When 2H-copper(I) gallium oxide (space group P6₃/mmc) (+1% biaxial strain in the (11-20) plane, other dimensions held) is calculated with LDA, the mean electron mass is 0.47 m_e.

We ran GFN1-xTB (tight binding) on NbW₃Se₈ (space group P6̄m2) (remark: without LO-TO splitting) and found that its top optical phonon is 309 cm-1.

We ran PBEsol on ordered Ga₁.₅Al₀.₅BN₃ (space group Cm) (at 2.5 GPa) and found that its calculated band gap is 2.80 eV.

We ran r2SCAN on GaAlNBi (space group Pmm2) and found that its density is 6.807 g/cm³, its mean distance to the nearest neighbour is 2.162 Å, its lattice constant a is 3.247 Å, its lattice constant b is 3.965 Å, its lattice constant c is 6.057 Å and its mean distance from the Bi site to its 6 nearest neighbours is 3.001 Å.

We ran PET-MAD-S 1.6 (machine-learned potential) on MoTaAs₃ (space group C2/m) (+1% uniaxial strain along [100]) and found that its energy relative to the unstrained cell is 0.667 meV/atom and its uniaxial stress, positive in tension is 1.139 GPa.

When Pb3Sn2S2Se3 (space group R-3m) (+2% biaxial strain in the (10-10) plane) is calculated with PBE, the calculated band gap is 0.00 eV.

We ran PBE on Ba₂Mn₂Sb₂O (space group P6₃/mmc) (remark: not the ground state) and found that its density of states within about 0.4 eV of the Fermi level is 0.419 states/eV per atom, its spin polarisation near the Fermi level is -24.18 % and its largest spin moment on one atom is 4.061 μB.

When Zn₄InScO₇ (space group P6₃/mmc) is calculated with r2SCAN, the calculated smallest direct gap is 1.655 eV.

When AuAg₉In₂ (space group Cmmm) is calculated with PET-MAD-S 1.6 (machine-learned potential), the volume is 18.1 Å³/atom.

We ran r2SCAN on δ-vanadium mononitride and found that its density of states within about 0.2 eV of the Fermi level is 0.821 states/eV per atom and its mean Fermi velocity is 4.392 10⁵ m/s.

When ordered Sn₀.₅Ge₀.₅O₂ (space group Cmmm) (+1.5% uniaxial strain along [100]) is calculated with rigid-ion Morse (force field), the energy relative to the unstrained cell is 2.715 meV/atom and the uniaxial stress, positive in tension is 5.396 GPa.

When ZrTaTe₄ (space group P3̄m1) (-0.75% uniaxial strain along [11-20]) is calculated with rev-vdW-DF2, the density of states within about 0.2 eV of the Fermi level is 0.564 states/eV per atom.